DFT results

Within PBE, hexagonal tungsten monocarbide (space group P63mc) is found to have a formation energy of 0.42 eV per atom. As measured, WC (simple hexagonal metal sublattice, P-6m2) has a formation enthalpy of -41 kJ/mol (298 K).
SnHgZnO3 (space group Cm) (at 8 GPa) was studied in PBEsol, where its volume equals 12.8 Å³ per atom.